Calculated properties

Within ωB97X-V, the post-reaction complex of the ligand exchange WH$_2$(O)F$_2$ + BH$_3$ → WH$_3$(O)F + BH$_2$F in the gas phase (multiplicity: singlet) is found to have a W-F internuclear distance for the bond broken in going from reactants to products of 3.36 Å, a Mayer bond order of the reaction's scissile W–F bond of 0.00, a B-H internuclear distance for the bond broken in going from reactants to products of 3.24 Å, a Mayer bond order of the reaction's scissile B–H bond of 0.00, a tungsten–hydrogen distance for the bond that the reaction forms of 1.69 Å and a Mayer bond order of the W–H bond formed in the reaction of 0.93.
Within ωB97X-D3(BJ), the post-reaction complex of the ligand exchange WO(CH$_3$)$_3$F + Al(CH$_3$)$_3$ → WO(CH$_3$)$_4$ + Al(CH$_3$)$_2$F in the gas phase (multiplicity: singlet) is found to have a W-F internuclear distance for the bond broken in going from reactants to products of 2.25 Å, a Mayer bond order of the reaction's scissile W–F bond of 0.25, an Al-C internuclear distance for the bond broken in going from reactants to products of 3.97 Å, a Mayer bond order of the reaction's scissile Al–C bond of 0.00, a tungsten–carbon distance for the bond that the reaction forms of 2.13 Å and a Mayer bond order of the W–C bond formed in the reaction of 1.13.